DFT results

When M'-LuTaO₄ is calculated with DFT-LDA, the theoretical smallest direct gap is 4.272 eV. We ran TASK on beta-ZrMo₂O₈ and found that its theoretical smallest direct gap is 3.800 eV. We ran GW (G₀W₀@HSE06) on Mg2GeO4 [Fd-3m] (-1.5% uniaxial strain along [001]) and found that its theoretical smallest direct gap is 6.737 eV. Experiment gives Mg2GeO4 (spinel, Fd-3m) an optical gap of 5.1 eV (film, spectroscopic ellipsometry). When Sr₂PI [P-3m1] is calculated with HSE03, the theoretical smallest direct gap is 2.074 eV. When K₂MgPbTe₄ [I-42m] is calculated with B3PW91, the theoretical smallest direct gap is 1.426 eV. We ran PBE0 on half-Heusler ZrPdGe [F-43m] and found that its theoretical smallest direct gap is 2.352 eV. When AlSBr [Pmn2₁] (same cell size and shape as GaSBr) is calculated with r2SCAN+D3(BJ), the theoretical smallest direct gap is 3.184 eV. When Zn5Se3STe [Cm] (-1% biaxial strain in the (001) plane) is calculated with GW (G₀W₀@HSE06), the theoretical smallest direct gap is 2.534 eV. We ran HISS on ScCu₃In₂O₆ [P-3m1] and found that its theoretical smallest direct gap is 3.789 eV. We ran SCAN0 on ordered Mg₀.₇₅Zn₀.₂₅O [C2/m] (ε_biax = +0.8% in the (010) plane) and found that its theoretical smallest direct gap is 6.696 eV. We ran r2SCAN meta-GGA on NaGaSe₂ [I-42d] and found that its theoretical smallest direct gap is 2.398 eV. When InAl₂P₂Sb [Cm] (+2.4% axial strain in the [100] direction) is calculated with HSE06 hybrid DFT, the theoretical smallest direct gap is 1.645 eV. We ran HSE06 hybrid DFT on ordered Mg₀.₅Cd₀.₅Se [R3m] (-2.4% axial strain in the [0001] direction) and found that its theoretical smallest direct gap is 2.343 eV, its energy relative to the unstrained cell is 3.442 meV/atom and its uniaxial stress, positive in tension is -1.463 GPa. When Pb2SnCdSe4 [Pm] is calculated with HSE06 hybrid DFT, the theoretical smallest direct gap is 1.992 eV. When Ga₂AlNP₂ [I-4m2] is calculated with SCAN0, the theoretical smallest direct gap is 2.408 eV. We ran OFR2 on Cu2HgSiSe4 [I-42m] (-4.5% biaxial strain in the (001) plane) and found that its theoretical smallest direct gap is 0.278 eV. We ran DFT (PBEsol) on half-Heusler ZrCoBi (-2% axial strain in the [110] direction) and found that its theoretical smallest direct gap is 1.666 eV. When InGaAl₂N₄ [C2/m] (8 GPa) is calculated with HSE06 hybrid DFT, the theoretical smallest direct gap is 3.820 eV. When InAl₂N₃ [I-4m2] (+1.5% axial strain in the [110] direction) is calculated with HLE17, the theoretical smallest direct gap is 2.126 eV. We ran r2SCAN meta-GGA on KAs3 [I4/mcm] (remark: doubtful: it relaxed to a cell whose proportions differ from the given one's by over 8%) and found that its theoretical smallest direct gap is 0.730 eV. When beta-Ga₂Se₃ [Cc] is calculated with HSE12, the theoretical smallest direct gap is 2.269 eV. In experiments on it, the band gap is 1.98 eV (β, 300 K, electrical). We ran DD-r2SCANH+SOC on CaSbO₂Cl [P2₁/m] (ε_biax = +2% in the (001) plane) and found that its theoretical smallest direct gap is 6.008 eV. We ran HSE06 hybrid DFT on Cd2HgZnTe4 [Amm2] and found that its theoretical smallest direct gap is 1.097 eV and its hole mass (harmonic mean over directions) is 0.198 m_e. When HfSn3S3Se5 [P3m1] (+0.5% uniaxial strain along [11-20]) is calculated with HSE06+D3(BJ), the theoretical smallest direct gap is 1.492 eV, the energy relative to the unstrained cell is 0.217 meV/atom and the uniaxial stress, positive in tension is 0.594 GPa.